Simulation summary

DFT (r2SCAN) gives rhombohedral Ge3Sn6C in R3m, rhombohedral a volume of 27.5 Å3/atom. TASK gives cubic FrAlO2 in Fd-3m, cubic a calculated smallest valence-to-conduction band gap at the same k-point of 6.618 eV.